- AuAg₈ (1 1 0) surface (I4/mmm), 6.1 Å thin film: r2SCAN+SOC (remark: doubtful: the k-mesh, or the interpolation on it, may be too coarse) density of electronic states g(E) within roughly 0.2 eV on either side of the Fermi level 0.324 states/eV per atom
- MgCdZn₂O₄ (I4̄), N on the O site, on 1 of 16 sublattice sites: LDA total spin magnetic moment of the cell 1 μ_B, maximum site-projected spin moment 0.592 μ_B
- ZrAg5 (P4/mmm), Cu substituting for Ag (site 3 of 3), 1 in 20: PBEsol energy of substitution 0.24 eV
- Cu₆In₂SnSb (Pmm2): r²SCAN density of electronic states g(E) within roughly 0.4 eV on either side of the Fermi level 0.290 states/eV per atom
- TaWMoSe₆ (Cm), neutral missing Se atom (site 1 of 6), 27-atom supercell, referenced to the pure elements: optPBE-vdW (remark: doubtful: it includes the strain energy of another functional's geometry) defect formation enthalpy ΔHf 2.54 eV
- Sn2SSe3 (Cm): rVV10 (remark: doubtful) average electron effective mass 0.28 m0
- Au2Ag6Sb, (010) film, about 13 Å thick (on the ordered crystal's own axes), with Hg for the outermost Ag: r²SCAN calculated energy band gap 0.00 eV
- Mn₃Fe₃CoPt (Pmm2), neutral antisite Pt on the Co sublattice, 32 atoms/cell: PBEsol (remark: doubtful) average nearest-neighbor outward relaxation at the defect site 0.057 Å, largest displacement magnitude among host-lattice atoms 0.065 Å
- Rh3Ga5 (P-1): r2SCAN+rVV10 density of electronic states g(E) within roughly 0.4 eV on either side of the Fermi level 0.263 states/eV per atom
- CdZn₂Se₃ (P3m1), Ga on the Zn site (site 1 of 2), on 1 of 8 sublattice sites: PBEsol calculated maximum gap around the Fermi energy 0.401 eV, calculated energy separation between the highest filled and lowest empty states 0.000 eV
- SbGaTe₃ (P2₁/m): LDA (remark: doubtful: it includes the strain energy of another functional's geometry) heat of formation -0.12 eV/atom
- Pb₄SSe₂Te (112̄0) surface (R3m), 8.7 Å thin film: HSE06 E_surf 0.23 J/m²
- ZnInNO (Pca2₁): HISS calculated energy band gap 2.08 eV
- Y₈PSe₄S₃ (R3̄m), neutral missing S atom, 32 atoms/cell: r²SCAN average nearest-neighbor outward relaxation at the defect site 0.014 Å, largest displacement magnitude among host-lattice atoms 0.035 Å
- LuB₂C (0 1 0) surface (Pbam), 13.5 Å thin film: r2SCAN+D4 E_surf 3.23 J/m²
- Ta₅WRu₄ (P4/mmm): MACE-MPA-0 (machine-learned potential) heat of formation -0.29 eV/atom